The (100) face of La-Ir-Sn compound LaIrSn<sub>3</sub> (I4mm, #107) (11.9 Å film) was studied in optPBE-vdW (remark: doubtful: it includes the strain energy of another functional's geometry), where its surface energy γ equals 0.76 J m-2.
Within HSE06, Ag<sub>2</sub>GeS<sub>2</sub>Se (Cmc2<sub>1</sub>, #36) is found to have a cell volume per atom of 23.9 Å³ per atom.
Within vdW-DF-cx, V<sub>Pt</sub><sup>0</sup> (site 1 of 2) in hafnium titanium platinum selenide (HfTiPt<sub>2</sub>Se<sub>8</sub>) (P2/m, #10) (24-atom cell, from the pure elements) is found to have an energy of formation of 3.17 eV.
Within HSE06, a neutral Mo-on-Nb antisite (site 2 of 3) in Nb2MoN3 (P-6m2) (48-atom cell) is found to have a N(E) within ~0.4 eV of E<sub>F</sub> of 0.365 states/eV per atom.
the La-Co-Zn compound LaCoZn (P-62m, #189) was studied in PBEsol, where its cell volume per atom equals 18.3 Å³ per atom.
Within r²SCAN, the (11-20) face of lithium sulfide (Li<sub>2</sub>S) (P6<sub>3</sub>/mmc, #194) (5.8 Å film) (remark: doubtful) is found to have a shortest nearest-neighbor distance of 2.168 Å.
the HgCsFCl<sub>2</sub> (010) surface (P2<sub>1</sub>/m, #11) (11.2 Å film) was studied in HSE06, where its E<sub>vac</sub> − E<sub>CBM</sub> equals 3.03 eV.
Within EV93, Ga<sub>Ge</sub> (next to 4 Co, 1 Pd and 4 Pt) in palladium platinum cobalt germanide (PdPtCo<sub>2</sub>Ge<sub>2</sub>) (P4mm, #99) (1 in 8) is found to have a N(E) within ~0.4 eV of E<sub>F</sub> of 0.825 states/eV per atom, a spin polarization around the Fermi energy of -62.36 %, a net magnetic moment of the simulation cell (spin only) of 6.775 Bohr magnetons and a maximum local spin moment of 1.206 Bohr magnetons.
The (11-20) face of cesium lanthanum telluride (CsLaTe<sub>2</sub>) (R-3m, #166) (7.0 Å film) was studied in r2SCAN+D3(BJ)-ATM, where its E<sub>vac</sub> − E<sub>CBM</sub> equals 2.56 eV.
Within PBEsol, a neutral Os-on-U antisite in UOs3B2 (P6/mmm) (36-atom cell) (remark: doubtful) is found to have a N(E) within ~0.4 eV of E<sub>F</sub> of 0.679 states/eV per atom, a net magnetic moment of the simulation cell (spin only) of 2.036 Bohr magnetons and a maximum local spin moment of 0.726 Bohr magnetons.
Within r2SCAN+SOC, the (001) surface of LaPd4Sn2 (P42/mnm) (10.6 Å film) is found to have a N(E) within ~0.2 eV of E<sub>F</sub> of 0.745 states/eV per atom.
Within r²SCAN, magnesium silver oxide (MgAgO<sub>2</sub>) (Cmmm, #65) is found to have a bulk modulus B of 139 GPa.
Within r²SCAN, the (100) face of titanium sulfide (TiS) (I4<sub>1</sub>md, #109) (11.2 Å film) is found to have an E<sub>vac</sub> − E<sub>VBM</sub> of 4.51 eV.
the Zn<sub>4</sub>CdS<sub>3</sub>Se<sub>2</sub> (100) surface (I-4m2, #119) (5.9 Å film) was studied in HSE06, where its E<sub>vac</sub> − E<sub>CBM</sub> equals 3.41 eV.
Within PBEsol, a neutral Ba vacancy in BaCuCrTe3 (P21/m) (24-atom cell, from the pure elements) is found to have an energy of formation of 3.70 eV.
The (010) face of cadmium mercury oxide (Cd<sub>2</sub>HgO<sub>3</sub>) (Imm2, #44) (16.2 Å film) was studied in HSE06, where its calculated min. direct gap equals 0.776 eV.
Within PBEsol, F<sub>N</sub> (site 1 of 2) in Ti<sub>4</sub>CN<sub>3</sub> (Cmmm, #65) (8.33% F) is found to have a N(E) within ~0.4 eV of E<sub>F</sub> of 0.377 states/eV per atom.
Within MVS, the (10-11) face of Ta-Rh compound Ta<sub>7</sub>Rh<sub>6</sub> (R-3m, #166) (4.4 Å film) is found to have a work function Φ of 4.15 eV.
the Sr-Ir-In compound SrIrIn<sub>6</sub> (Pmma, #51) was studied in HISS, where its N(E) within ~0.4 eV of E<sub>F</sub> equals 0.237 states/eV per atom.
Cd<sub>Ga</sub> (site 1 of 2) in indium gallium selenide (InGaSe<sub>2</sub>) (R3m, #160) (1 in 8) was studied in HSE06+D3(BJ) (remark: doubtful: it includes the strain energy of another functional's geometry), where its substitution energy E<sub>sub</sub> equals 1.19 eV.
Within HSE06, Sc2Mn3Ge (P63/mmc) is found to have a calculated E<sub>g</sub> of 0.00 eV.
Within PBEsol, V<sub>Ta</sub><sup>0</sup> in anti-CdI2-type CTa<sub>2</sub> (27-atom cell, Ta-rich) is found to have an energy of formation of 5.40 eV.
Pb<sub>Sn</sub> (site 3 of 3) in tin bismuth selenide (Sn<sub>5</sub>BiSe<sub>6</sub>) (C2/m, #12) (1 in 20) was studied in HSE06 (remark: doubtful: it includes the strain energy of another functional's geometry), where its substitution energy E<sub>sub</sub> equals -0.41 eV.
V<sub>O</sub><sup>0</sup> in MnB<sub>2</sub>GeO<sub>6</sub> (R-3, #148) (40-atom cell) was studied in PBEsol+DMFT, where its maximum dynamically screened moment of a d shell in the paramagnetic state equals 4.879 Bohr magnetons and its highest instantaneous on-site magnetic moment of the d electrons equals 4.891 Bohr magnetons.